First-principles data

Y2ZnGeO6 (#146) by optB86b-vdW → electron effective mass 0.48 m₀
FeIr7 (#225) by DFT (PBEsol) (remark: not the ground state; without LO-TO splitting) → highest optical phonon frequency at Γ 213 1/cm
cadmium diarsenide (CdAs2) (#98), -1.6% uniaxial strain along [001] by DFT-LDA → energy relative to the unstrained structure 1.300 meV/atom, σ (uniaxial, tension positive) -1.049 GPa
ZrSi4C5 (#82), on the lattice of TiSi4C5 by DFT (PBEsol) → wavenumber of the lowest-lying optical phonon at the Brillouin zone centre (negative if imaginary) 230.1 1/cm
MgHfPtPd (#216) by DFT (r2SCAN) → length of lattice vector a 6.472 Å, calculated density 12.36 g/cm3, average nearest-neighbor distance 2.802 Å
dimolybdenum nitride (Mo2N) (#166), at 2 GPa by hybrid DFT (HSE06) → calculated band gap 0.0 eV; vs experiment: Mo2N (phase not stated) at ambient pressure: band gap = 0 eV (a metal, no gap)
SrAg2Se2 (#164) by SevenNet-0 (machine-learned potential) (remark: without LO-TO splitting) → highest optical phonon frequency at Γ 150 1/cm
Sn2S2SeTe (#156), +1% uniaxial strain along [1-100] by rVV10 → DOS near E_F (about ±0.2 eV) 0.271 states/eV per atom, energy relative to the unstrained structure 0.374 meV/atom, σ (uniaxial, tension positive) 0.540 GPa